DFT results

Calculations on the (100) ScPd₂In₇ surface [I4/mmm, #139] (6.8 Å thick) with DFT-LDA (remark: doubtful: it includes the strain energy of another functional's geometry) yield a surface energy of 1.1 J/m2.